Ni13V2 (space group #2)
functional: HSE06
D(E) averaged from about 0.4 eV below to about 0.4 eV above E_F: 0.727 states/eV per atom

Cu2MgCa2 (space group #164), Mg-site Pb, on 1 of 6 sublattice sites
functional: r2SCAN
D(E) averaged from about 0.4 eV below to about 0.4 eV above E_F: 0.619 states/eV per atom

NiPt4La (space group #162), neutral vacant La site (next to 18 Pt), 36-atom simulation cell
functional: HSE06
D(E) averaged from about 0.4 eV below to about 0.4 eV above E_F: 0.543 states/eV per atom

Zr2TiSnTe8 (space group P2/m)
functional: HSE06+D3(BJ)
D(E) averaged from about 0.4 eV below to about 0.4 eV above E_F: 0.300 states/eV per atom

Sc4Ge2Sb (space group #122), Ge-site Al, on 1 of 8 sublattice sites
functional: HSE06
D(E) averaged from about 0.4 eV below to about 0.4 eV above E_F: 0.614 states/eV per atom

K8Na3Tl13 (space group R-3m), neutral Na-on-Tl antisite (next to 4 K, 2 Na and 6 Tl), 24-atom cell
functional: HLE17
D(E) averaged from about 0.4 eV below to about 0.4 eV above E_F: 0.425 states/eV per atom

Al6NiCo3Ru2 (space group #47), Al-site Ge (next to 6 Al, 4 Co, 2 Ni and 2 Ru), on 1 of 12 sublattice sites
functional: PBEsol
D(E) averaged from about 0.4 eV below to about 0.4 eV above E_F: 0.443 states/eV per atom

Sn4Ni2Pd (space group #166), neutral Sn self-interstitial, 28-atom simulation cell
functional: r2SCAN
D(E) averaged from about 0.4 eV below to about 0.4 eV above E_F: 0.334 states/eV per atom

AlWTi2 (space group #123), neutral vacant Al site, 32-atom simulation cell
functional: r2SCAN+SOC
D(E) averaged from about 0.4 eV below to about 0.4 eV above E_F: 0.719 states/eV per atom

D019 Mn3Ga (space group P63/mmc), V substituting for Ga, 1 in 6
functional: LDA
remark: not the ground state; doubtful
D(E) averaged from about 0.4 eV below to about 0.4 eV above E_F: 1.239 states/eV per atom
near-E_F spin polarization: -14.70 %
total magnetization of the cell: 53.98 μB
largest single-site spin moment (m_max): 3.108 μB

Fe4MnSc (space group #216), Fe-site Mo, Mo doping level: 25%
functional: r2SCAN+rVV10
remark: doubtful
D(E) averaged from about 0.4 eV below to about 0.4 eV above E_F: 0.666 states/eV per atom
near-E_F spin polarization: -4.53 %
total magnetization of the cell: 8.048 μB
largest single-site spin moment (m_max): 3.719 μB

NiPt2Fe (space group #123), Ni-site Cd, on 1 of 8 sublattice sites
functional: PBEsol
D(E) averaged from about 0.4 eV below to about 0.4 eV above E_F: 0.942 states/eV per atom
near-E_F spin polarization: -54.91 %
largest single-site spin moment (m_max): 3.184 μB

Mg2RhNiSb2 (space group C2/c)
functional: HSE06
D(E) averaged from about 0.4 eV below to about 0.4 eV above E_F: 0.372 states/eV per atom

PtSeTe (space group P3m1), neutral Pt vacancy (site 3 of 5), 45-atom cell
functional: r2SCAN+D3(BJ)
D(E) averaged from about 0.4 eV below to about 0.4 eV above E_F: 0.354 states/eV per atom

GaNi4Sc2Ge3 (space group #115), Ga-site Cd, on 1 of 4 sublattice sites
functional: r2SCAN+rVV10
D(E) averaged from about 0.4 eV below to about 0.4 eV above E_F: 0.599 states/eV per atom

Zr3HfSb2P2 (space group #156), P-site S (next to 3 Hf and 3 Zr), on 1 of 8 sublattice sites
functional: r2SCAN
D(E) averaged from about 0.4 eV below to about 0.4 eV above E_F: 0.269 states/eV per atom

GaTa2 (space group #139)
functional: PBEsol
D(E) averaged from about 0.4 eV below to about 0.4 eV above E_F: 0.778 states/eV per atom

B6C (space group #166), B-site Ga (next to 1 C), on 1 of 48 sublattice sites
functional: AM05
D(E) averaged from about 0.4 eV below to about 0.4 eV above E_F: 0.148 states/eV per atom

La2Cu2O5 (space group Pbam)
functional: MS-B86bl
D(E) averaged from about 0.4 eV below to about 0.4 eV above E_F: 0.244 states/eV per atom

Hf6PdGa2 (space group P-62m)
functional: PBEsol
D(E) averaged from about 0.4 eV below to about 0.4 eV above E_F: 0.866 states/eV per atom

Al3NiPt2Hf3 (space group #189)
functional: PBEsol
D(E) averaged from about 0.4 eV below to about 0.4 eV above E_F: 0.371 states/eV per atom
G_H: 82.85 GPa
Young's modulus E in the Hill approximation: 213.7 GPa
C11: 275.8 GPa
C12: 102.0 GPa
C13: 137.8 GPa

Sn12ScLa3 (space group #123), neutral N interstitial defect, 32-atom simulation cell
functional: r2SCAN
remark: doubtful
D(E) averaged from about 0.4 eV below to about 0.4 eV above E_F: 0.499 states/eV per atom

Ir9CrNb2 (space group #123), neutral vacant Ir site (site 3 of 4), 48-atom simulation cell
functional: r2SCAN
D(E) averaged from about 0.4 eV below to about 0.4 eV above E_F: 0.642 states/eV per atom
near-E_F spin polarization: 26.77 %
total magnetization of the cell: 6.345 μB
largest single-site spin moment (m_max): 2.522 μB

Ga6ZnHf (space group #123)
functional: PBEsol
D(E) averaged from about 0.4 eV below to about 0.4 eV above E_F: 0.396 states/eV per atom